Al2B3As3Sb2 (Imm2), at 4 GPa | r²SCAN+D4 | density of states within about 0.2 eV of the Fermi level: 0.064 states/eV per atom
rhombohedral Bi₂PdCaO₆ (R3), at the lattice parameters of SrPdBi₂O₆ | DSH | calculated band gap: 2.99 eV